First-principles data

r2SCAN+rVV10 gives a-GePSeS (atomic ratio Ge:P:Se:S = 36:7:51:6) (remark: a learned potential made the glass) a harmonic heat capacity (100 K) of 0.227 J/(g K), a harmonic heat capacity (150 K) of 0.279 J/(g K), a harmonic heat capacity (200 K) of 0.306 J/(g K), a harmonic heat capacity (250 K) of 0.321 J/(g K), a harmonic heat capacity (300 K) of 0.330 J/(g K) and a harmonic heat capacity (400 K) of 0.340 J/(g K).

r2SCAN+rVV10 gives amorphous Zr61Al39 oxide (remark: a learned potential made the glass) a harmonic heat capacity (500 K) of 0.642 J/(g K) and a harmonic heat capacity (600 K) of 0.668 J/(g K).

r2SCAN+rVV10 predicts that a-Si–Al–B–O (17.9 at.% Si, 9.5 at.% Al, 9.1 at.% B and 63.6 at.% O) (remark: a learned potential made the glass) has a harmonic heat capacity (500 K) of 1.03 J/(g K) and a harmonic heat capacity (600 K) of 1.10 J/(g K).

r2SCAN+rVV10 predicts that a-La–Ti–O (19.8 at.% La, 16.8 at.% Ti and 63.4 at.% O) (remark: a learned potential made the glass) has a harmonic heat capacity (500 K) of 0.494 J/(g K) and a harmonic heat capacity (600 K) of 0.509 J/(g K).